Calculations on Sr₃GaGe₃ (#12) with r2SCAN+rVV10 yield a mean atomic volume of 26.4 Å3/atom.

With r2SCAN+rVV10, we obtain for Ag₂BeSiTe₄ (#82) a formation enthalpy of -0.17 eV per atom.

Calculations on Y₃GaO (#63) with r2SCAN meta-GGA yield a maximum magnetic moment on an individual atom of 0.11 Bohr magnetons, a volume magnetization μ0M of 0.00 T and an unsigned degree of spin polarisation at EF of 0.00 %.

With r2SCAN meta-GGA, we obtain for AuAl₇W₁₂O₄₈ (#1) (remark: the magnetic order is undecided) a maximum magnetic moment on an individual atom of 0.92 Bohr magnetons, a volume magnetization μ0M of 0.02 T and a FM stabilisation energy against the most favourable competing order of 0.0 meV per magnetic atom.

Calculations on TiNbRu₂ (#225) with r2SCAN+rVV10 yield a formation enthalpy of -0.53 eV per atom.

Calculations on diopside (CaMgSi₂O₆) with HSE06 hybrid DFT yield a computed direct gap Eg^dir of 6.96 eV, a density of 3.25 g/cc and a decomposition energy ΔEd (compound minus competing phases) of -8 meV per atom. In the lab, it shows a density of 3.3 g/cm³ (diopside, specific gravity).

With HSE06 hybrid DFT, we obtain for AgPtPS₂ (#36) a computed bandgap of 0.92 eV.

With an optimally tuned hybrid (PBE-based, with a spin-orbit correction), we obtain for La₂MgSnO₆ (#14) a computed difference between the minimum direct gap and the fundamental gap with the optimally tuned hybrid functional of 0.21 eV.